Q: What does r²SCAN+rVV10 give for the band of the Ge-Cl stretch of Cl bonded to Ge (one mode per cell) at the reacting site before the step GeH4(g) + Cl* → GeH3* + HCl(g) (at a surface Ge atom next to Si) on (2×1) phase of Cl-covered Si(001) (2.4 nm² per periodic cell) (remark: not checked against measurements; this method's intensities are noisy on Si and Ge, and weak ones by twofold or more)?
A: The IR band intensity per simulation cell (electric field along the surface normal) is 8.2 km/mol.

Q: What does DFT-PBEsol give for the band of the O-H stretch of weakly hydrogen-bonded OH bonded to Si (one mode per cell) at the reacting site before the step O-H* + SiH3(NiPr2) → O-SiH3* + HNiPr2 on alpha-cristobalite SiO2 (101) surface carrying 4.9 × 10¹⁴ single silanols/cm² (1.6 nm² per periodic cell) (remark: not checked against measurements)?
A: The IR band intensity per simulation cell (electric field along the surface normal) is 15 km/mol.